1. monoclinic SnF2 (tin(II) fluoride) (Cc, #9): r²SCAN+rVV10 shifted to the HSE06 gap long-wavelength refractive index 1.88, optical permittivity ε_opt 3.52, n(589 nm) 1.94, double refraction at long wavelengths 0.073, birefringence at a wavelength of 589 nm 0.089, Abbe value 19
2. Ba4Te3Se (Pmmm): r²SCAN+rVV10 shifted to the HSE06 gap calculated absorption edge offset above E_g 0.34 eV, lowest photon energy with direct absorption coefficient α_dir ≥ 10 μm⁻¹ 2.90 eV, absorption coefficient at 589 nm from direct transitions 0.00 per μm, η_max of an ideal 0.5 μm thick solar cell (direct transitions only) 8.3 %
3. rhombohedral BaCoO8Se2 (R-3, #148): r²SCAN+U μ_0M_s 0.21 T
4. tetragonal CaRhTa (P4/nmm, #129): r²SCAN electric field gradient V_zz at Ca -1.23 ×10²¹ V/m², Ca quadrupolar asymmetry parameter η_Q 0.00, magnitude of C_Q(Ca) 1.21 MHz, max. NQR freq. (Ca) 0.260 MHz, electric field gradient V_zz at Ta 18.9 ×10²¹ V/m², Ta quadrupolar asymmetry parameter η_Q 0.00
5. Th3As2N2 (C2/m): r²SCAN conduction-band effective mass 0.36 m_0
6. orthorhombic CuPd2Te2 (Ibam, #72): r²SCAN hyperbolic spectral bandwidth Δ(ħω) 0.00 eV, average interband ε₂ between 800 and 2500 nm 39
7. Ag3IrF7 (Cm): r²SCAN θ_CW -0.12 K
8. monoclinic C6H18N2O6P2 (P2_1/c, #14): r²SCAN+rVV10 calculated direct band gap 6.26 eV
9. monoclinic CuLa3Pt (C2/m, #12): r²SCAN ΔH_f -0.55 eV atom⁻¹
10. triclinic dimagnesium diborate: r²SCAN electron DOS effective mass 0.49 m_0, effective density of states at the conduction band edge at 300 K 8.6e+18 cm⁻³, E_CB2 − E_CB1 1.26 eV, m_h* 5.1 m_0, density of states effective mass of holes 9.4 m_0, valence-band effective DOS at 300 K 7.2e+20 cm⁻³
11. monoclinic Fe2As2O7·2H2O (P2_1/c, #14): r²SCAN+U net spin moment 0.00 μ_B/atom
12. La2Rh3Pt (R-3m): r²SCAN average interband ε₂ between 800 and 2500 nm 45
13. Rb2SiTe2Se (C2/m): r²SCAN+rVV10 electron effective mass m_e* at 16° to [101] 0.69 m_0, electron effective mass along the b axis 0.76 m_0, electron effective mass m_e* at 6° to [10−1] 1.7 m_0
14. orthorhombic NiPu2RbSe4 (Cmcm, #63): r²SCAN+rVV10 partial DOS of Ni 3d states at E_F per eV and Ni atom 1.13, partial DOS of Pu 6d states at E_F per eV and Pu atom 0.14, partial DOS of Pu 5f states at E_F per eV and Pu atom 0.49, partial DOS of Se 4p states at E_F per eV and Se atom 0.070
15. tetragonal ordered Zr0.5Ti2.5Ru2 (P4/mmm, #123): r²SCAN real part of the relative permittivity at 633 nm 17, imaginary part of the relative permittivity at 633 nm 35
16. Rh4GeSb3 (Pm): r²SCAN calculated band-gap energy 0.00 eV